Simulation summary

Crystal & Space group & Case & Method & Result \\
\hline
alpha-beryllium monoxide & - & P-for-O substitution, defect charge of -1 & PBEsol & P self-force constant along the softest principal axis 27.6 eV/Å²; on-site force constant of P along the intermediate principal axis 27.8 eV/Å²; on-site spring constant k$_{max}$ of phosphorus in the direction of greatest stiffness 27.8 eV/Å² \\
zinc-blende AlAs & F-43m & P on As's site, neutral & r2SCAN & on-site IFC of P (isotropic) 11.4 eV/Å² \\